Calculated properties

an isolated pair of neutral H and Na atoms, lowest electronic state found, head-on collision, by centre-of-mass energy
functional: scalar-relativistic Hartree-Fock
remark: not checked against measurements
distance of closest approach at 1000 eV: 0.0944 Å

Ba + Pt system (two neutral atoms in free space), lowest electronic state found, head-on collision, vs. center-of-mass energy
functional: scalar-relativistic MP2
remark: not checked against measurements; less sure, as one determinant describes the pair poorly
distance of closest approach at 1000 eV: 0.776 Å